Q: What does HISS give for O vacancy near the amorphous HfO2/amorphous InGa3Zn2O8 interface (depth in a-InGa3Zn2O8 = 2.5 Å, relative to interface 1) (remark: one site in one model; the glass itself may hold the carrier; includes a wider rearrangement of the stack; a lower structure may be missing; the same calculation in HSE06 missed its lab check)?
A: The transition level above valence band of amorphous InGa3Zn2O8 (+2/0) is 3.41 eV.